Simulation summary

| Compound | Space group | System | Method | Remark | Result |
|---|---|---|---|---|---|
| hexagonal ScHf3Nb2 | P-62m | keeping the ScHf3Zr2 lattice | PBEsol+SOC | - | density of states within about 0.2 eV of the Fermi level 1.356 states/eV per atom |
| rhombohedral TaWMoP3 | R3 | - | LDA | - | density of states within about 0.2 eV of the Fermi level 0.495 states/eV per atom |
| VIr | I41/amd | on the lattice of TaIr | LDA | - | density of states within about 0.2 eV of the Fermi level 1.176 states/eV per atom; mean Fermi velocity 2.796 10⁵ m/s |
| Hf6Ga2C | P4/mmm | - | r2SCAN | - | density of states within about 0.2 eV of the Fermi level 0.729 states/eV per atom |
| tetragonal HfGeTe | P4/nmm | - | HSE06 | - | density of states within about 0.2 eV of the Fermi level 0.141 states/eV per atom |
| monoclinic MoPt2S6 | C2/m | - | rVV10 | - | density of states within about 0.2 eV of the Fermi level 0.272 states/eV per atom; spin polarisation near the Fermi level 68.84 %; largest spin moment on one atom 1.279 μB |
| SrFe2Sb2 | P-3m1 | - | PBEsol | - | density of states within about 0.2 eV of the Fermi level 0.611 states/eV per atom; spin polarisation near the Fermi level -31.91 %; shear modulus (Hill average) 18.13 GPa; Young's modulus (Hill average) 49.44 GPa; elastic constant C11 78.97 GPa; elastic constant C12 39.08 GPa |
| CaAgCdSi2 | I-4m2 | - | HISS | - | density of states within about 0.2 eV of the Fermi level 0.143 states/eV per atom |
| tetragonal VFe3 | I4/mmm | - | r2SCAN | doubtful | density of states within about 0.2 eV of the Fermi level 0.444 states/eV per atom; mean Fermi velocity 4.425 10⁵ m/s; spin polarisation near the Fermi level -39.33 %; largest spin moment on one atom 2.708 μB |
| monoclinic Ta2W2Nb | C2/m | - | r2SCAN+SOC | - | density of states within about 0.2 eV of the Fermi level 0.889 states/eV per atom |
| cubic YbNi4Zn | F-43m | keeping the YbNi4Au lattice | r2SCAN | doubtful | density of states within about 0.2 eV of the Fermi level 0.873 states/eV per atom; spin polarisation near the Fermi level -58.58 % |
| tetragonal IrPtCu6 | P4/mmm | - | HSE06 | - | density of states within about 0.2 eV of the Fermi level 0.443 states/eV per atom |